Simulation summary

With optB86b-vdW, we obtain for orthorhombic Bi4O4Te3 in Amm2 (remark: doubtful: it includes the strain energy of another functional's geometry) a ΔEf of -0.9 eV atom⁻¹.
Calculations on hexagonal Ag3Mg3Zn2 in P-62m with PBEsol yield a ΔEf of -0.1 eV atom⁻¹.
With r2SCAN, we obtain for rhombohedral La2NSn in R-3m a ΔEf of -1.1 eV atom⁻¹.
Calculations on tetragonal AlMoNb2 in P4/mmm with RPA@r2SCAN yield a ΔEf of -0.2 eV atom⁻¹.
With HSE06, we obtain for tetragonal In3Li in I4/mmm a ΔEf of -0.2 eV atom⁻¹.
Calculations on cubic CuInTiZn in F-43m with SCAN (remark: doubtful: it includes the strain energy of another functional's geometry) yield a ΔEf of -0.1 eV atom⁻¹.
Calculations on Pb3GeSi6 in R3m with PET-OMat-S (machine-learned potential) yield a ΔEf of 0.4 eV atom⁻¹.
Calculations on HfZrCr2Mo2 in Imm2 with r2SCAN yield a ΔEf of 0.0 eV atom⁻¹.
Calculations on tetragonal Pd4VW in P4/mmm with LDA (remark: doubtful: it includes the strain energy of another functional's geometry) yield a ΔEf of -0.2 eV atom⁻¹.
Calculations on tetragonal IrRu in I4_1/amd with PET-OMat-S (machine-learned potential) yield a ΔEf of 0.0 eV atom⁻¹.
With HSE06, we obtain for CaY3Pt4Zn2 in C2 a ΔEf of -1.1 eV atom⁻¹.
With PBEsol, we obtain for Sn5CdSe6 in C2/m a ΔEf of -0.4 eV atom⁻¹.
With MS2, we obtain for tetragonal AlHfInTa in P4mm a ΔEf of -0.2 eV atom⁻¹.
With PBEsol, we obtain for tetragonal InTa3 in P4/mmm a ΔEf of 0.0 eV atom⁻¹.
Calculations on rhombohedral La2PtSe in R-3m with rev-vdW-DF2 yield a ΔEf of -1.5 eV atom⁻¹.
Calculations on cubic MoRhV2 in Fm-3m with vdW-DF2 yield a ΔEf of -0.2 eV atom⁻¹.
Calculations on BaSr3S4 in Cmmm with HSE06 yield a ΔEf of -2.3 eV atom⁻¹.
Calculations on cubic AgHf2Pd in Fm-3m with r2SCAN+rVV10 yield a ΔEf of -0.2 eV atom⁻¹.
With HSE06, we obtain for orthorhombic AuCsSe2Zn in Cmme a ΔEf of -0.9 eV atom⁻¹.
With rSCAN, we obtain for trigonal Sn2SrTe3 in P-3m1 a ΔEf of -0.8 eV atom⁻¹.
Calculations on BiSeCl in Pmmn with SevenNet-l3i5+D3(BJ) (machine-learned potential) yield a ΔEf of -0.7 eV atom⁻¹.
Calculations on AgMn2GaTe4 in I-42m with MS0 yield a ΔEf of -0.4 eV atom⁻¹.
Calculations on tetragonal Ag2BaMgSi in I-4m2 with PET-MAD-S 1.6 (machine-learned potential) yield a ΔEf of -0.2 eV atom⁻¹.
Calculations on tetragonal Ga3In3La2Sc4 in I4/mmm with SG4 yield a ΔEf of -0.5 eV atom⁻¹.
With SCAN, we obtain for rhombohedral CGe2Si2 in R3m (remark: doubtful: it includes the strain energy of another functional's geometry) a ΔEf of 0.4 eV atom⁻¹.
With WC, we obtain for trigonal Mg2S3Sr in P-3m1 (remark: doubtful: it includes the strain energy of another functional's geometry) a ΔEf of -1.7 eV atom⁻¹.
With LDA, we obtain for tetragonal AgMgSr4 in P4/mmm a ΔEf of -0.1 eV atom⁻¹.
Calculations on CaPdRhGe2 in I-4m2 with r2SCAN yield a ΔEf of -0.8 eV atom⁻¹.
Calculations on hexagonal Pd5Sr in P6/mmm with r2SCAN+SOC yield a ΔEf of -0.4 eV atom⁻¹.
With PET-MAD-S 1.6+D3(BJ) (machine-learned potential), we obtain for GaAl2P2Sb in I-4m2 a ΔEf of -0.4 eV atom⁻¹.
Calculations on monoclinic HgMgTe4Zn2 in Cm with LDA yield a ΔEf of -0.3 eV atom⁻¹.
With MACE-MPA-0 (machine-learned potential), we obtain for hexagonal InSe2V in P-6m2 a ΔEf of -0.5 eV atom⁻¹.